C10H8Br2N2Zn in C2/c | r2SCAN+rVV10 | formation energy: -0.14 eV per atom